Simulation summary

Ga replacing Sn (GaSn) (site 2 of 2) in TaSn2PtSe8 in P3m1, trigonal (12.5% Ga doping) was studied in optB86b-vdW, where its electronic density of states near the Fermi level (within about 0.4 eV) equals 0.318 states/eV per atom.
Within DFT (PBEsol), Fe substituting for Ti in Sr3Ti2SnO9 in P-3m1 (1 in 4) (remark: doubtful: the moment doesn't fit the electron count, so bands are partly filled on this k-mesh) is found to have a calculated widest DOS gap near the Fermi level E_F of 0.710 eV and a calculated HOMO-LUMO energy gap ΔE_HL of 0.000 eV.
Within DFT (PBEsol), Ba4AgGe in C2/c is found to have a lattice constant a of 10.57 angstrom, a lattice parameter b of 14.95 angstrom and a lattice parameter c of 7.708 angstrom.
Within OFR2, Sc2IrRhPt2Zn2 in P-4m2, tetragonal is found to have a calculated energy gap of 0.0 eV.
Within mBEEF, the (010) facet of TaRh6Pt5 in Cmmm, orthorhombic (17.4 Å thick layer) (remark: doubtful: it includes the strain energy of another functional's geometry) is found to have a specific surface energy of 2.1 J/m2.
Within r2SCAN meta-GGA, Sn replacing Al (SnAl) in Ca5Ag2Al in Fmmm, orthorhombic (substituted fraction x = 1/4) is found to have a lattice constant a of 11.35 angstrom, a lattice parameter b of 11.37 angstrom, a lattice parameter c of 14.83 angstrom, an average distance from the dopant site to its 10 nearest neighbors of 3.437 angstrom and a volume change per atom of 0.179 %.
A neutral La vacancy (VLa) in LaGaSe2 in C2, monoclinic (relative to the pure elements, supercell of 32 atoms) was studied in DFT (PBEsol), where its E_f equals 5.7 eV.
Within HSE06 hybrid DFT, the (100) facet of Pb5Se4Te in I4/mmm, tetragonal (8.7 Å thick layer) is found to have a calculated energy gap of 1.4 eV.